With HSE06 ΔSCF on r²SCAN geometries, we obtain for an O atom (neighbours Ga at 1.89 Å (which has 5 O), Ga at 1.91 Å (5 O), Zn at 2.09 Å (4 O), Zn at 2.32 Å (5 O); 3.71 Å from the defect) at an O vacancy (charge +2; the missing O was bonded to 1 Ga and 3 Zn; nearest metals Ga at 2.1 Å, Zn at 2.7 Å, Zn at 2.8 Å, Zn at 2.9 Å and Ga at 3.2 Å) in amorphous Ga-Zn oxide (Ga:Zn = 1:1) (remark: not checked against measurements; a learned potential made the glass; includes a lasting rearrangement of the glass; without the cell's charged background, about 0.2 eV higher per unit of positive charge) a ΔBE(O 1s) relative to the O mean in the defect-free film of 0.00 eV.
With r²SCAN ΔSCF on r²SCAN+rVV10 geometries, we obtain for a C atom (bonded to H and 2 C; one of 2 alike) of intact adsorbed pyridine on bare 4H-SiC(11-20) (coverage 0.93 × 10¹⁴ cm⁻²) (remark: not checked against measurements) a C 1s core-level shift relative to C bonded to H and 2 C in gas-phase pyridine, averaged over 2 such atoms of -1.68 eV, an initial-state part of the C 1s shift (relative to C bonded to H and 2 C in gaseous pyridine, a mean over 2 such atoms) of 0.11 eV and a final-state (screening) part of the C 1s shift (relative to C bonded to H and 2 C in gaseous pyridine, a mean over 2 such atoms) of -1.79 eV.
With r²SCAN+rVV10, we obtain for a single Ag adatom on Ge(100)-(2×1), with one H on each dimer atom (remark: this method missed its lab check on metal adatoms; it lies within the top layers, so is no ordinary adatom; may depend on the cell and k-mesh) an adsorption energy relative to the free atom (negative = bound) of -1.207 eV.
Calculations on the bound Ar–vacancy pair, with the vacancy on the Ru site, in RuSi (space group Pm-3m, no. 221) (Ar adjacent to 8 Si and 6 Ru) with r²SCAN (remark: not checked against measurements; the small cell strains the interstitial, raising its energy) yield an interstitial Ar–vacancy binding energy without zero-point correction (positive = attractive) of 4.63 eV and an interstitial Ar–vacancy binding energy including zero-point energy (positive = attractive) of 4.64 eV.
With HISS + one-dimensional multiphonon theory with HSE06 coupling, we obtain for C_O in HfO2 (space group Pca21, no. 29) (O site, CN = 4 (Hf), d_avg = 2.18 Å, M = 0 μB (q = +4), 1 μB (q = +3), metastable at q = +4) (remark: it has rearranged away from the named sites; the repulsion is overstated; depends on where the coupling is taken; such values missed their lab check badly, and real capture can be far faster) a hole capture cross section by direct multiphonon emission at 300 K for the defect in charge state +3 of 3.1e-22 cm².
Calculations on the gas-phase reaction CH2CCHCHCHCCH → CHCCHCCHCCH + H2 with r²SCAN+rVV10//PBE0-D3(BJ) (remark: not checked against measurements) yield a ΔHr(T = 298 K) of 219.5 kJ/mol.
Calculations on Cr_Ti in rutile TiO2 (charge -1, spin 3/2, about D2h symmetry, nucleus: Cr with 6 O at 1.98 to 2.00 Å, part of the defect and with the most spin) with DD-PBE0 on HSE06 geometries (remark: transition-metal guests' couplings missed their lab check; the orbital term is left out, and may be large) yield an A_iso(⁵³Cr) of 29.0 MHz and a chromium-53 anisotropic hyperfine coupling T (A∥ = a_iso + 2T) of 0.92 MHz.
Calculations on CH3CH2CH3 on Rh(100) with detailed balance with unit sticking on optB88-vdW//rev-vdW-DF2 (remark: the same calculation in rev-vdW-DF2 missed its lab check on binding energies) yield a log10(kd/s⁻¹) for desorption at 200 °C of 9.9, a log10(kd/s⁻¹) for desorption at 300 °C of 10.7 and a log10(kd/s⁻¹) for desorption at 400 °C of 11.3.
With r²SCAN, we obtain for a Zn atom (bonded to 4 O; 3.36 Å from the defect) at an O vacancy (charge 0; the missing O was bonded to 3 In; nearest metals In at 1.8 Å, In at 1.9 Å, In at 2.2 Å, Zn at 3.4 Å and Zn at 3.5 Å) in a-InZnO (In:Zn = 5:1) (remark: such values missed their lab check; a learned potential made the glass; it may ionize in a larger cell; includes a lasting rearrangement of the glass) an electric quadrupole interaction constant C_Q(⁶⁷Zn) of 14.1 MHz and an electric-field-gradient (EFG) asymmetry η of 0.60.
With HISS, we obtain for interstitial F in amorphous In-Ga-Zn-O with an In:Ga:Zn atomic ratio of 1:3:6 (remark: a learned potential made the glass; not checked against measurements; a lower hop is often missed; one hop doesn't show how mobile it is) a standard deviation across sites of the lowest single-hop activation energy of F, charge -1 of 0.54 eV.
With DD-r²SCAN, we obtain for Zn_Al–C_Al in sapphire (Al2O3) (most favourable atomic arrangement for each defect charge) (remark: not checked against measurements) a relaxation volume at charge +1, Fermi level at the top of the valence band of 7.2 Å^3 and an Ω_rel for q = +1 with EF at the conduction-band minimum of 15.2 Å^3.
Calculations on the reaction O-Cu(dmap)* + HCOOH → O-Cu(O2CH)* + Hdmap (co-reactant's ligand exchange; following O-H* + Cu(dmap)2 → O-Cu(dmap)* + Hdmap; the grafted Cu is bonded to one O and one OH of the surface; dmap = 1-dimethylamino-2-propoxo) on α-cristobalite SiO2(101) with 4.9 single Si-OH groups per nm² (1.63 nm² slab cell) with ωB97M-V//r²SCAN+rVV10 (remark: r2SCAN+rVV10 missed its lab check on barriers; a barrierless path may exist; the reference surface relaxed to a lower form) yield an activation barrier from the adsorbed state of 0.10 eV and a ΔETS with reactants at infinite separation as reference of -0.73 eV.
With RPBE ΔSCF on r²SCAN+rVV10 geometries, we obtain for a surface Cu atom (bonded to 9 Cu, and to S of the adsorbate; 0.1 Å above the adsorbate-free surface's top heavy atom; one of 2 alike) beside intact adsorbed Et2S on adsorbate-free Cu (111) facet (coverage 1.14 × 10¹⁴ cm⁻²) (remark: its lab check passed, but had no case like this) an EB(Cu 2p3/2) (EF = 0, calibrated to one experimental line) of 932.82 eV and a ΔBE(Cu 2p3/2) vs. the substrate peak of 0.01 eV.
With r²SCAN on r²SCAN+rVV10 geometries, we obtain for a Cl atom (bonded to Al of the surface) of reacted SiHCl3 (split into Cl2HSi (on Al and N) and Cl (on Al)) on bare AlN(10-10) surface (coverage 1.08 × 10¹⁴ cm⁻²) (remark: other products may be lower) a Bader charge on Cl in the ground state of -0.80 e, a Bader charge of Cl with the core hole (hole charge included) of -0.02 e and a ΔN_Bader of the adsorbate (core-hole state minus ground state, overestimates charge transfer) of 0.16.
With optB88-vdW//rev-vdW-DF2, we obtain for Ir(CH2CHCH2)3* + O* → Ir(CH2CHCH2)2(CH2CHCH)* + OH* on Ir(111) (7.4 O/nm² precoverage) (simulation cell of 1.61 nm² in the surface plane) (remark: the same calculation in rev-vdW-DF2 missed its lab check on clean surfaces' barriers; the barrier may be far too high, as the path may not begin at the reactant's lowest pose; it binds differently on the clean surface; the clean surface's cell may differ in width) a transition-state energy relative to that on the clean surface, both referenced to the gas phase of 1.24 eV.
Calculations on a TiBaO3(001) slab (space group P4mm, no. 99) (tetragonal perovskite structure, 16.5 Å slab, relaxed in the 1×1 cell, cut between atomic planes 1.97 Å apart, with O outermost on one side and Ba on the other, on the side cut with Ba outermost, for the outermost O atom) with r²SCAN (remark: in r2SCAN the structure is unstable, or nearly so, even before it's strained; may depend on the slab's thickness) yield an out-of-plane displacement Δz from the bulk site (positive outward) of -0.02 angstrom, an in-plane displacement from the bulk position of 0.00 angstrom, a Bader charge of -1.34 e and a shortest oxygen-titanium distance of 1.866 angstrom.
Calculations on Nb_Zn in Zn3MgSe4 (space group P-43m, no. 215) (atomically ordered alloy) with r²SCAN yield a QTAIM charge of the Nb atom with the defect in the +3 charge state of 1.80 e, a QTAIM charge of the Nb atom with the defect in the +2 charge state of 1.66 e, a QTAIM charge of the Nb atom with the defect in the +1 charge state of 1.47 e and a QTAIM charge of the Nb atom with the defect in the 0 charge state of 1.19 e.
Calculations on a freestanding (0001) thin film (t = 0.39 nm) of IrAl3 (space group P63/mmc, no. 194) (3 atomic layers thick, Al outermost and Al/Ir second on each side, 1.32 Å apart before relaxation, current in the [1-100] direction at 300 K) with RPBE on rescaled r²SCAN geometries (remark: not checked against measurements; very sensitive to the Fermi level; run without spin, though it may be magnetic) yield a ballistic conductance per unit width at E − EF = -0.2 eV of 2.23 G₀/nm, a ballistic conductance per unit width at E − EF = -0.1 eV of 2.34 G₀/nm, a ballistic conductance per unit width at E − EF = +0.1 eV of 5.29 G₀/nm and a ballistic conductance per unit width at E − EF = +0.2 eV of 4.47 G₀/nm.
With r²SCAN+rVV10, we obtain for an Ir(001) top electrode / P4mm PbTiO3(001) / SrO-terminated SrRuO3(001) bottom electrode stack under short-circuit conditions (17 cation planes thick, ending in TiO2, cubic perovskite SrRuO3 and fcc Ir strained to fit the film, abrupt single-domain model, polarized away from the top interface, reached by spontaneous reversal from the opposite polarity, planes counted from the interface that the polarization points away from) (remark: not checked against measurements) a g(EF) for cation layer 7 of 0.00012 per eV per cation, a g(EF) for cation layer 8 of 6e-05 per eV per cation, a g(EF) for cation layer 9 of 0.0028 per eV per cation, a g(EF) for cation layer 10 of 0.00040 per eV per cation, a g(EF) for cation layer 11 of 0.036 per eV per cation and a g(EF) for cation layer 12 of 0.0017 per eV per cation.
With PBE0-D3(BJ)//ωB97X-D3(BJ), we obtain for the gas-phase adduct of MoI4 with SiH2Cl2 preceding the silylation step that forms Mo(SiHCl2)I3 and HI (in the S = 1 spin state) (remark: not checked against measurements) a relative enthalpy at 298 K (vs. separated reactants) of -12.5 kJ/mol.
Calculations on La_Al in AlSb (charge q = 0, off-site relaxation of La, quasi-interstitial beside the vacant site) with PBEsol (partly with r²SCAN force constants) + T-matrix and Boltzmann transport (remark: the same calculation in r2SCAN missed its lab check) yield a defect concentration for a 10% reduction in lattice thermal conductivity at 300 K of 1.3e+18 per cm³ and a defect concentration for a 50% reduction in lattice thermal conductivity at 300 K of 2.7e+19 per cm³.
With r²SCAN, we obtain for V_F–Y_Ca in α-CaF2 (q = 0) an average Bader charge of 3 F atoms 2.3 Å from the defect center of -0.86 e, an average Bader charge of 3 Ca atoms 2.9 Å from the defect center of 1.59 e, an average Bader charge of 3 F atoms 2.9 Å from the defect center of -0.85 e, an average Bader charge of 3 F atoms 3.5 Å from the defect center of -0.87 e, a Bader charge of one F atom 3.6 Å from the defect center of -0.85 e and an average Bader charge of 2 F atoms 4.0 Å from the defect center of -0.85 e.
With r²SCAN+rVV10, we obtain for EtSH adsorbed on bare tetragonal SrTiO3(001), TiO2-ended (coverage 0.83 × 10¹⁴ cm⁻², molecular state) (remark: the real surface's reconstruction is left out) a total Bader charge summed over the adsorbate atoms, net of nuclear charge of 0.08 e and a change in vacuum level on adsorption of -0.44 eV.
With LC-ωPBE, we obtain for an unsaturated bond on a Si atom bonded to three other Si atoms, close to the interface of SiO2 on Si(001), model 3 (0.8 Å into the Si from interface 2, total charge 0, reaction: Si• + HCl → Si-Cl + H) (remark: one path at one site in one model; the start was held apart, and is no minimum; the released atom ends up bonded, not free; may include a change elsewhere in the stack; not checked against measurements) a ΔE‡ (forward) of 0.50 eV and an energy of reaction (final minus initial state) of -0.56 eV.
Calculations on a Ga atom (with a share of the trapped electrons; neighbours O at 1.86, 1.89 and 1.94 Å; nearest metal In at 2.69 Å; 1.48 Å from the defect) at an O vacancy with one H 3.2 Å away (charge -1; as H on metal; the missing O was bonded to 1 In, 1 Ga and 2 Zn; the metals nearest to the vacant site are Ga at 1.5 Å, In at 1.9 Å, Zn at 2.2 Å, In at 3.0 Å and In at 3.6 Å) in amorphous In-Ga-Zn oxide (In:Ga:Zn = 2:1:2) with HSE06 ΔSCF on r²SCAN geometries (remark: not checked against measurements; a learned potential made the glass; metals trap two of the electrons, and in HSE06 such forms are almost never as stable as charge +1; without the cell's charged background, about 0.2 eV higher per unit of positive charge) yield a ΔBE(Ga 2p) relative to the Ga mean in the defect-free film of -0.50 eV.
With r²SCAN on HSE06 geometries, we obtain for F on O's site next to Y on Zr's site in monoclinic ZrO2 (space group P21/c) (charge +1, spin 1/2, on the O site with 3 Zr at a mean 2.09 Å, about C1 symmetry, nucleus: Zr with 7 O at 2.07 to 2.19 Å, 2.16 Å from the atom with the most spin) (remark: the isotropic part lacks core polarization; in a test radical the isotropic part was over 25% off the all-electron value) a b(⁹¹Zr) (axial hf coupling, A∥ = a + 2b) of -0.68 MHz.
Calculations on one HF molecule in non-crystalline GeO2 (at one cell's bottleneck, in a ring of 9 Ge and 9 O atoms, centred 2.43 Å from the nearest atom of the undisturbed glass, closest contact H to O 1.75 Å) with r²SCAN+rVV10 (remark: a learned potential made the glass) yield a site-to-site jump distance across the barrier of 3.3 angstrom, a maximum host-atom displacement between the endpoints of the migration step of 0.6 angstrom, a hopping barrier for that one jump from its shallower minimum, using coarser settings of 0.35 eV and a diffusion barrier of that individual hop from its more stable site, with coarser settings of 0.35 eV.
Calculations on P on In's site in zinc-blende InP (space group F-43m) (charge +1, spin 1/2, about C3v symmetry, nucleus: In with 4 P at 2.56 Å, 6.46 Å from the atom with the most spin, mean of 3 alike) with r²SCAN on HSE06 geometries (remark: its structure isn't quite that of the measured centre; the isotropic part lacks core polarization; in a test radical the isotropic part was over 25% off the all-electron value) yield a ¹¹⁵In isotropic hyperfine constant of 44.6 MHz and a b(¹¹⁵In) (A∥ = a + 2b) of 2.43 MHz.
With CCSD(T)//ωB97X-D3(BJ), we obtain for the gas-phase dissociative ionization e⁻ + SnH(OMe)3 → SnH(OMe)2⁺ + OCH3 + 2 e⁻ (remark: not checked against measurements) a thermodynamic threshold (T = 0 K) of 10.72 eV.
Calculations on an O atom (bonded to 1 In, 2 Ga and 1 Zn; 3.85 Å from the defect) at an O vacancy holding one H (charge +1; as H on metal; the missing O was bonded to 1 In, 1 Ga and 1 Zn; nearest metals Ga at 2.1 Å, Zn at 2.1 Å, In at 2.7 Å, Ga at 2.7 Å and Zn at 3.1 Å) in non-crystalline In–Ga–Zn oxide with [In]:[Ga]:[Zn] = 1:4:1 with LAK on r²SCAN geometries (remark: such values missed their lab check; a learned potential made the glass) yield a ¹⁷O quadrupole coupling constant (C_Q) of 2.67 MHz.
Calculations on the third transition state for Si–N bond cleavage by aqueous H3PO4 in the silicon nitride cluster model SiF3-N(SiH3)2 (1 further explicit water, etchant at 1 mol/L, associative path; at this point: Si-N breaks) with B3LYP-D4/C-PCM yield an interatomic distance r(Si-N) for the bond to the departing group of 2.499 angstrom and an abs(ν_imag) of 135 1/cm.
Calculations on rutile TiO2 with 1 Ti replaced by Be and 1 by W in a supercell of 16 formula units (most stable configuration found, fully relaxed cell, P1 symmetry) with DFT-LDA (remark: not checked against measurements; the rutile cell is partly reconstructed; the rutile cell can't hold a distortion that may lower it) yield a calculated band gap Eg of 2.0 eV.